DFT results

[PBEsol] AgCuS [Cmcm], -3% biaxial strain in the (001) plane: strain energy E_s = 18.68 meV atom⁻¹, mean in-plane stress (negative in compression) = -5.870 GPa
[PBE] monoclinic Al10MnMo2Ni2 [Cm, #8]: largest on-site spin moment = 2.930 Bohr magnetons
[PBEsol] orthorhombic CsTe5TiU [Pmma, #51]: volume = 31.9 Å³/atom
[r²SCAN] trigonal Ag2CoCu3Sn6 [P3m1, #156]: DOS within ~0.4 eV of E_F = 0.409 states/eV per atom
[SevenNet-0 (machine-learned potential)] K2In2O2TeS [Pmm2]: modulus of rigidity (Hill average) = 5.77 GPa, Young's modulus E in the Hill approximation = 16.30 GPa, ν (Hill average) = 0.412, polycrystalline longitudinal sound velocity = 3.207 km/s, transverse elastic wave velocity in the polycrystal = 1.238 km/s, elastic-constant Debye temperature T_D = 138.4 K
[PET-OMat-S (machine-learned potential)] orthorhombic BaCuZn2 [Cmcm, #63], +1% equibiaxial strain in (100): strain energy E_s = 0.804 meV atom⁻¹, mean in-plane stress (negative in compression) = 0.550 GPa
[r²SCAN] monoclinic C2Ge3PbSi14 [Pm, #6], (100)-plane biaxial strain: +2%, cell clamped out of plane: average distance from each atom to its closest neighbor = 2.264 Å, min. Ge–1NN distance = 2.269 Å, longest center-to-vertex distance in the Ge coordination polyhedron = 2.503 Å
[HSE06] monoclinic GeSi3Te4Ti2Zr2 [Pm, #6] (remark: doubtful: it includes the strain energy of another functional's geometry): ΔH_f = -0.77 eV atom⁻¹
[r²SCAN] orthorhombic Pb3Si [Pmma, #51]: volume = 35.7 Å³/atom
[LDA] TaCo3 [P63/mmc] (remark: doubtful: it includes the strain energy of another functional's geometry): ΔE relative to R-3m = 6.68 meV atom⁻¹
[HSE12s] cubic InSr [Pm-3m, #221]: polycrystalline longitudinal sound velocity = 3.261 km/s, transverse elastic wave velocity in the polycrystal = 1.897 km/s, elastic-constant Debye temperature T_D = 194.0 K
[LDA] monoclinic SeTe [C2/m, #12], (001)-plane biaxial strain: +2%, cell clamped out of plane (remark: doubtful: it relaxed to a cell whose proportions differ from the given one's by over 8%): DOS within ~0.2 eV of E_F = 0.408 states/eV per atom, Fermi velocity averaged over the Fermi surface = 7.307 10⁵ m/s, strain energy E_s = 7.932 meV atom⁻¹, mean in-plane stress (negative in compression) = 2.004 GPa
[SevenNet-0 (machine-learned potential)] rhombohedral Co7Ni2Y3 [R-3m, #166]: single-crystal elastic constant C44 = 38.19 GPa, ν (Hill average) = 0.365, polycrystalline longitudinal sound velocity = 4.747 km/s, transverse elastic wave velocity in the polycrystal = 2.186 km/s, elastic-constant Debye temperature T_D = 300.6 K
[vdW-DF-C09] Ni3Ag2PtCu9 [Cm]: DOS within ~0.4 eV of E_F = 0.670 states/eV per atom
[SevenNet-0 (machine-learned potential)] YAlTa2O8 [P2]: ΔH_f = -3.06 eV atom⁻¹
[r²SCAN] trigonal Al4As3In2P3 [P3m1, #156]: theoretical smallest valence-to-conduction band gap at the same k-point = 1.421 eV
[PBEsol] monoclinic Pt10TaTi [C2/m, #12]: DOS within ~0.4 eV of E_F = 0.769 states/eV per atom
[LDA] orthorhombic AlBN2 [Pca21, #29], -1.5% equibiaxial strain in (001): hole effective mass (harmonic mean over directions) = 0.641 m₀
[PET-OMat-S (machine-learned potential)] tetragonal MnPd4Ti3 [P4/mmm, #123], -1.6% equibiaxial strain in (001): strain energy E_s = 2.851 meV atom⁻¹, mean in-plane stress (negative in compression) = -1.796 GPa
[sX-LDA] monoclinic HfS4Sn [C2/m, #12], +3% equibiaxial strain in (100): theoretical smallest valence-to-conduction band gap at the same k-point = 0.781 eV
[GFN1-xTB (tight binding)] monoclinic ordered NbSe0.5S0.5 [Cm, #8]: DOS within ~0.4 eV of E_F = 1.859 states/eV per atom
[rVV10] triclinic C6H12N4O8Si [P-1, #2]: theoretical smallest valence-to-conduction band gap at the same k-point = 3.311 eV
[BEEF-vdW] tetragonal Cd3LaZr2 [P4/mmm, #123]: volume = 24.2 Å³/atom
[rMS-RPBEl] tetragonal La2Nb2O9Pb [I4/mmm, #139]: theoretical band gap E_g = 1.63 eV